Simulation summary

W2MoHf3N6 (space group R32, rhombohedral) / BEEF-vdW (remark: doubtful: the cell and its end members may not have kept one structure) / HfWN2–HfMoN2 mixing energy (P-6m2 endmembers as reference) -6.587 meV atom⁻¹